Calculated properties

compound	space group	system	observed	theory	result
NiFe	P-6m2	sheared by +3% between the [1-100] and [0001] axes	unstrained Fe0.5Ni0.5 (alloy, Fm-3m): ordered moment 2.6 μB (for Fe, neutron diffraction and magnetometry)	TPSS	D(E) averaged from about 0.2 eV below to about 0.2 eV above E$_F$ 0.835 states/eV per atom; avg. Fermi velocity v$_F$ 3.391 10⁵ m/s; DOS spin polarization near E$_F$ -55.44 %; max. atomic spin moment m$_s$ 2.457 μB
Sc$_2$TaVO$_8$	I-4	-	-	r2SCAN	lattice parameter a 4.935 Å; c 10.53 Å; theoretical density 5.824 g/cm^3; mean distance to the closest neighbouring atom 1.868 Å; shortest bond length from O to its first coordination sphere 1.729 Å; longest O–X distance (X = first-shell neighbor) 2.213 Å